Simulation summary

Q: What does HISS give for SnHfMoS6 (P3m1)?
A: The mean density of states in a window of roughly ±0.2 eV centred on EF is 0.150 states/eV per atom.